DFT results

r²SCAN+rVV10 run on a free-standing (111) film of 5 cation layers cut from polar orthorhombic (Pca21) Hf0.5Zr0.5O2, polar axis c, Hf and Zr in alternate planes, with 1 NH3 taken up on each face per 45 Å² cell (remark: not checked against measurements; includes the effect of the field from its faces' net charge) finished: surface excess energy per unit area relative to the parent crystal and gaseous NH3 at 0 K, averaged over both sides = 1.140 J/m^2, E_form from bulk monoclinic P21/c and free molecular NH3 at 0 K = 361.6 meV per cation, energy of adsorption on the initially bare film, per NH3 (negative when energetically favoured) = -1.480 eV
r²SCAN on r²SCAN+rVV10 geometries run on gaseous dimethylcadmium (CdMe2), C atom (bonded to 3 H and Cd; one of 2 alike), free gas-phase molecule finished: Bader atomic charge q(C) in the electronic ground state = -0.35 e, final-state partial charge on C from Bader analysis, including the charge of the core hole = -1.16 e
r²SCAN + T-matrix and Boltzmann transport run on alpha-Al2O3 (#167), Pt_Al, N_defect = 1e20 cm^-3, charge state +1, free-carrier scattering omitted (remark: this method missed its lab check on dopants that give free carriers; the defect's scattering is probably a little low) finished: phonon thermal conductivity normal to the c-axis at 300 K = 25.4 W/mK, lattice thermal conductivity along the c axis at 300 K = 26.3 W/mK
rev-vdW-DF2//r²SCAN+rVV10 run on a-Si3N4 with 4.3 NH2/nm² and 4.3 NH/nm², reaction N-H* + HfCp(NMe2)3 → N-Hf(C5H5)(NMe2)2* + HNMe2 (HfCp(NMe2)3 = (cyclopentadienyl)tris(dimethylamido)hafnium) at a full inhibitor layer of methanesulfonic acid (bound by MeSO3H + NH2* → CH3SO3* + NH3; 3.4 per nm²), less one molecule per cell,, simulation cell cross-section 1.16 nm² (remark: not checked against measurements; its edge-sharing tetrahedra may be unusually reactive; one patch of a glass that a learned potential made; the slab has a lower form) finished: net reaction energy with reactants and products at infinite separation = 0.51 eV
RPBE//r²SCAN+rVV10 run on Si(111) with a full top-site H termination (one H per top Si atom) after adsorbing 2.6 HCl per nm², removal of one surface atom as SiCl3(g), 1.15 nm^2 surface supercell (remark: not checked against measurements; a rebuilt layer, which a real surface needn't reach; an upper bound) finished: energy of removal at the most favourable site found, using surface ligands where any are needed = 2.18 eV
r2SCAN run on Ag at the Cu(111)/TiN(111) coincidence interface with Ti-terminated TiN, energetically preferred site, 0.66 nm² of interface per solute atom, 4:3 surface cells matched at 30°, mismatch strain of -2.4% and -2.4% taken up by TiN (remark: an idealized interface, with no sites tried inside the TiN) finished: distance from the Ag solute to the nearest Cu atom = 2.55 angstrom, Bader charge on the Ag solute atom = -0.18 e, m_Hirshfeld of the Ag solute = 0.00 μB, Voronoi volume V_V of solute Ag = 12.4 Å³
transition-state theory on r²SCAN+rVV10 run on amorphous TiO2 with 4.1×10¹⁴ OH/cm², reaction O-H* + Mo(NMe2)4 → O-Mo(NMe2)3* + HNMe2 (Mo(NMe2)4 = tetrakis(dimethylamido)molybdenum), surface cell area 1.46 nm², p = 10 Pa (remark: this method missed its lab check on sticking probabilities; a lower path may exist; an electron probably moves on adsorption; one patch of a glass that a learned potential made) finished: log10 of the net turnover frequency in s⁻¹ at 150 °C, neglecting competing reactions = 4.0, log10 of the net turnover frequency in s⁻¹ at 250 °C, neglecting competing reactions = 4.1, log10 of the net turnover frequency in s⁻¹ at 350 °C, neglecting competing reactions = 4.1, log10 of the net turnover frequency in s⁻¹ at 450 °C, neglecting competing reactions = 4.1
rev-vdW-DF2//r²SCAN+rVV10 run on bare Ru(0001), dichlorobis(cyclopentadienyl)hafnium adsorbed on a full inhibitor layer of butanethiol (bound by BuSH → C4H9S* + ½ H2; 5.7 per nm²), 1.57 nm² cell (remark: not checked against measurements) finished: adsorption energy for molecular (undissociated) adsorption, negative if favorable = -0.50 eV
r²SCAN+rVV10+SOC run on Ru_S point defect in suspended monolayer 2H-MoS2 (remark: such values missed their lab check) finished: (+/0) charge transition level above the VBM = 0.19 eV, donor ionization energy (+/0) = 1.54 eV, defect level ε(+1/0) with respect to the vacuum level = -5.93 eV, acceptor ionization energy (0/-) = 1.82 eV, (0/-) charge transition level below the CBM = -0.09 eV, defect level ε(0/-1) with respect to the vacuum level = -4.30 eV
ωB97X-D3(BJ) run on gaseous In(hmds)⁻, doublet, anion of: (bis(trimethylsilyl)amido)indium finished: In–N distance = 2.297 angstrom
PBEsol on HSE06 geometries run on monoclinic HfO2 (P21/c), interstitial H next to interstitial H, charge -1, spin 1/2, about Ci symmetry, nucleus: H with 1 H at 0.84 Å and 2 Hf at 2.05 to 2.48 Å, part of the defect and with the most spin, mean of 2 alike (remark: this charge is never the stable one) finished: isotropic hyperfine constant a of the ¹H nucleus = 124 MHz, ¹H anisotropic hyperfine constant b (A∥ = a + 2b) = 11.8 MHz, integrated spin magnetization in the atom's Voronoi volume = 0.182 electrons
HSE06 on r²SCAN+rVV10 geometries run on Ti-site-substituted TiO2 of α-PbO2 type containing 5 Hf per 8-formula-unit cell, one SQS realization, zero-stress geometry, s.g. P1 (remark: not checked against measurements; the α-PbO2-type cell's phonons weren't tested) finished: computed band gap E_g = 4.80 eV